Calculated properties

Within DD-PBE0 on HSE06 geometries, Tc on Ge's site in rutile GeO2 (space group P42/mnm) (charge -1, spin 1, about D2h symmetry, nucleus: Ge with 6 O at 1.83 to 1.93 Å, 2.9 Å from the atom with the most spin, mean of 2 alike) is found to have a germanium-73 quadrupole coupling constant (QCC) of -29.0 MHz and an integrated spin magnetization in the atom's Voronoi volume of -0.002 electrons. Within HSE06, the (Mg_Al + F_O) complex in sapphire (Al2O3) (charge -1, spin 1/2, about C1 symmetry, nucleus: O with 4 Al at 1.85 to 2.02 Å, 2.02 Å from the atom with the most spin) (remark: this charge is never the stable one) is found to have an isotropic ¹⁷O HFCC of -89.7 MHz, an axial component of the ¹⁷O hyperfine tensor, (A∥ − A_iso)/2 of -5.48 MHz, a C_Q(¹⁷O) of 2.41 MHz, an EFG asymmetry parameter η of 0.45, an integrated spin magnetization in the atom's Voronoi volume of 0.047 electrons and an integrated s spin density inside the atomic PAW sphere of 0.009 electrons. Within RPBE//rev-vdW-DF2, the formation of Ta(CH3O)4* and CH3OH* from Ta(CH3O)5* and H* on the nitrogen-terminated (10-11) facet of ε-TaN (remark: this method puts whole depositions too far uphill) is found to have an energy of reaction with all species adsorbed separately of 0.36 eV. Within r2SCAN+rVV10 with HSE06 band edges, interstitial F in rhombohedral Bi2Se3 (space group R-3m) (remark: a lower state may be missing; spin-orbit coupling matters here, and is left out; this method missed its lab check) is found to have a trap level E_t − E_v (−1/+1) of 0.24 eV and a trap depth E_c − E_t (−1/+1) of 0.57 eV. Within r2SCAN+rVV10, a surface Zn atom (bonded to 3 O, and to O of the adsorbate; 0.1 Å above the adsorbate-free surface's top heavy atom) beside reacted acetic acid (split into C2H3O2 (on Zn) and H (on O)) on unfunctionalized (10-10) face of ZnO in the wurtzite structure (coverage 0.75 per nm²) (remark: other products may be lower) is found to have a shortest Zn–O bond length of 1.90 Å, a longest Zn–O bond length of 2.00 Å and a Zn(surface)-O(adsorbate) bond distance of 1.96 Å. Within r2SCAN on r2SCAN+rVV10 geometries, intact adsorbed HNEt2 on bare Ir(111) slab (coverage 0.98 per nm²) is found to have an adsorbate-modified work function of 4.14 eV. the reaction H2* + Cl* → HCl* + H* on Si-terminated Mo3Si(110) precovered with 8.9 Cl per nm² (1.35 nm² cell) was studied in RPBE//rev-vdW-DF2 (remark: the layer rearranges into a higher form than its reference, and a lower one may exist; the barrier may be too low, as DFT didn't follow the whole path; it binds differently on the clean surface), where its ΔE_TS relative to the clean surface (gas-phase reference for both) equals 2.00 eV. Within r2SCAN+rVV10, the reaction Si-O + NH3 → Si-NH2 + H-O of one molecule with one Si-O bond in x = 1.5 composition of a-SiOₓ modeled by Si44O66 (at one 1.63 Å bond picked for a low product, with the attacked Si bonded to 4 O, and the leaving O to 2 Si at an angle of 153° to the bond) (remark: the glass is a bond-switching model) is found to have a change in zero-point energy on forming the prereaction complex from the gas-phase molecule and the empty glass of 0.10 eV, a ΔE_ZPE at the TS (vs. free gas + empty glass) of 0.06 eV and a change in zero-point energy on reaction (from the free molecule and the empty glass) of 0.09 eV. The removal of one surface atom as NH3(g) on rearranged form of amorphous Si3N4 with F and NH, after adsorbing 6.9 HF per nm² (1.16 nm² cell) was studied in RPBE//r2SCAN+rVV10 (remark: not checked against measurements; a rebuilt layer, which a real surface needn't reach; an upper bound; one patch of a glass that a learned potential made), where its lowest removal energy found among the sites, with any ligands supplied by the surface equals 0.20 eV. the surface reaction SiHCl3(ads) → SiCl3(ads) + H(ads) on Co/Si-terminated CoSi(100) initially covered with 8.5 Cl adatoms per nm² (1.17 nm² cell) was studied in RPBE//rev-vdW-DF2 (remark: the layer rearranges into a higher form than its reference, and a lower one may exist; it binds differently on the clean surface; the clean surface's value is doubtful), where its ΔE_TS relative to the clean surface (gas-phase reference for both) equals 3.75 eV. Within r2SCAN+rVV10, the reaction NH3(g) + CH3* → NH2* + CH4(g) (exchange with a surface group; the molecule's H atom bonds to the surface group's C atom, and the rest of the molecule stays on the surface) at a surface Ga atom on otherwise clean GaN(10-10), with one Sc atom in the nearest like top site that isn't bonded to the site (a neighbouring N bears H, 1.32 nm² cell) is found to have a ZPE(TS) − ZPE(adsorbed state) of -0.03 eV, a zero-point correction to E_TS, with the separated reactants as the zero of energy of 0.10 eV, a zero-point energy correction to the adsorption energy before reaction of 0.12 eV and a difference in zero-point energy between the separated products and the separated reactants (products minus reactants) of 0.04 eV. Within r2SCAN, an O atom (bonded to 2 Ga and 1 Zn; 2.81 Å from the defect) at an O vacancy (charge +2; the missing O was bonded to 1 Ga and 3 Zn; nearest metals Zn at 2.5 Å, Zn at 2.7 Å, Zn at 2.8 Å, Zn at 2.9 Å and Ga at 3.0 Å) in amorphous gallium-zinc oxide (1:2 Ga:Zn) (remark: such values missed their lab check; a learned potential made the glass; includes a lasting rearrangement of the glass; the sign means little, as η is near 1) is found to have a ¹⁷O C_Q of 4.70 MHz and an EFG asymmetry parameter η of 0.99.